With HISS, we obtain for ε-Ag₃Sn in Pmmn (-1.5% strain applied along the [010] axis) an energy relative to the unstrained cell of 1.177 meV/atom and a uniaxial stress, positive in tension of -1.420 GPa.
With r2SCAN, we obtain for In₂RbSe₄Tl in P6̄m2 (-1% equibiaxial strain in (101̄0)) an energy relative to the unstrained cell of 1.303 meV/atom and a mean in-plane stress, positive in tension of -0.754 GPa.
Calculations on tetragonal BaO₂ (-1% strain applied along the [100] axis) with PBEsol yield an energy relative to the unstrained cell of 0.583 meV/atom and a uniaxial stress, positive in tension of -1.000 GPa.
With r²SCAN+D3(BJ)-ATM, we obtain for monoclinic Cu₂GeS₃ in Cc (-0.75% equibiaxial strain in (001)) an energy relative to the unstrained cell of 1.108 meV/atom and a mean in-plane stress, positive in tension of -1.323 GPa.
With vdW-DF2, we obtain for CdSnZn2Te4 in I-4 (-1.5% uniaxial strain along [001]) an energy relative to the unstrained cell of 0.441 meV/atom and a uniaxial stress, positive in tension of -0.218 GPa.
With optB88-vdW, we obtain for CuLuO₂ in P6₃/mmc (-1% equibiaxial strain in (101̄0)) an energy relative to the unstrained cell of 2.413 meV/atom and a mean in-plane stress, positive in tension of -2.688 GPa.
Calculations on HfMgPd₂ in Fm3̄m (+1% equibiaxial strain in (111)) with PET-OMat-S (machine-learned potential) yield an energy relative to the unstrained cell of 2.066 meV/atom and a mean in-plane stress, positive in tension of 1.912 GPa.
Calculations on Br₆Ca₂Pb in C2/m (+1.2% equibiaxial strain in (001)) with rVV10 yield an energy relative to the unstrained cell of 0.952 meV/atom and a mean in-plane stress, positive in tension of 0.374 GPa.
With PET-OMAD-S (machine-learned potential), we obtain for chalcopyrite AgInSe₂ in I4̄2d (uniaxial ε_[110] = -4.5%, ε_⊥ = 0) an energy relative to the unstrained cell of 13.38 meV/atom and a uniaxial stress, positive in tension of -3.501 GPa.
With PBEsol, we obtain for Al₂Ga₃N₄P in Cm (-2% equibiaxial strain in (010)) an energy relative to the unstrained cell of 10.92 meV/atom and a mean in-plane stress, positive in tension of -7.170 GPa.
With vdW-DF3-opt1, we obtain for zinc-blende SeZn in F4̄3m (shear strain of +3.6% between the [110] and [001] directions) an energy relative to the unstrained cell of 3.574 meV/atom and a shear stress of 1.405 GPa.
Calculations on In₂N₃Sc in P3m1 (-2% equibiaxial strain in (0001)) with PET-MAD-S 1.6 (machine-learned potential) yield an energy relative to the unstrained cell of 10.74 meV/atom and a mean in-plane stress, positive in tension of -5.780 GPa.
Calculations on anatase O₂Ti (-0.75% strain applied along the [100] axis) with PET-MAD-S 1.6+D3(BJ) (machine-learned potential) yield an energy relative to the unstrained cell of 0.539 meV/atom and a uniaxial stress, positive in tension of -1.939 GPa.
With LDA, we obtain for ordered Mg₀.₄Zn₀.₆Te in I4̄m2 (+1.5% strain applied along the [110] axis) an energy relative to the unstrained cell of 0.671 meV/atom and a uniaxial stress, positive in tension of 0.503 GPa.
Calculations on BaSe₃ in P4̄2₁m (+1.2% strain applied along the [100] axis) with r2SCAN yield an energy relative to the unstrained cell of 0.450 meV/atom and a uniaxial stress, positive in tension of 0.407 GPa.
Calculations on GaIn₂P₃ in I4̄m2 (-2.25% equibiaxial strain in (001)) with r2SCAN yield an energy relative to the unstrained cell of 8.658 meV/atom and a mean in-plane stress, positive in tension of -2.635 GPa.
Calculations on orthorhombic FeS₂ (+0.75% equibiaxial strain in (001)) with PBEsol yield an energy relative to the unstrained cell of 1.600 meV/atom and a mean in-plane stress, positive in tension of 2.769 GPa.
With PBEsol, we obtain for Cs₂I₄Se in I4/mmm (+2.4% (001) biaxial strain, out-of-plane dimension fixed) an energy relative to the unstrained cell of 2.700 meV/atom and a mean in-plane stress, positive in tension of 0.348 GPa.
Calculations on CaF₂ in Fm3̄m (shear strain of +2.25% between the [110] and [001] directions) with SCAN yield an energy relative to the unstrained cell of 0.708 meV/atom and a shear stress of 0.736 GPa.
Calculations on HfS₄Sn in P3m1 (uniaxial ε_[11̄00] = +4.5%, ε_⊥ = 0) with rVV10 yield an energy relative to the unstrained cell of 17.24 meV/atom and a uniaxial stress, positive in tension of 5.030 GPa.
Calculations on MgCdTe2 in R3m (-2% uniaxial strain along [0001]) with BEEF-vdW yield an energy relative to the unstrained cell of 2.048 meV/atom and a uniaxial stress, positive in tension of -0.847 GPa.
With PET-OMat-S+D3(BJ) (machine-learned potential), we obtain for LiO in C2/m (uniaxial ε_[010] = -3.6%, ε_⊥ = 0) an energy relative to the unstrained cell of 4.935 meV/atom and a uniaxial stress, positive in tension of -5.049 GPa.
With GFN1-xTB (tight binding), we obtain for AlB₃P₄ in Cm (+1.6% equibiaxial strain in (010)) an energy relative to the unstrained cell of 6.415 meV/atom and a mean in-plane stress, positive in tension of 4.397 GPa.
Calculations on AlInMgO₄ in R3m (+1% strain applied along the [0001] axis) with MACE-MPA-0 (machine-learned potential) yield an energy relative to the unstrained cell of 0.703 meV/atom and a uniaxial stress, positive in tension of 1.961 GPa.